Task: estimate the DFT (r2SCAN) result for the Sr-Mg-Ag compound SrMg$_{9}$Ag$_{2}$ (space group I4$_{1}$/amd, #141).
Answer: calculated density 3.08 g/cm^3, decomposition energy (negative if stable) -1 meV atom⁻¹, energy of cohesion 2.04 eV per atom and N(E$_{F}$) 0.50 per eV per atom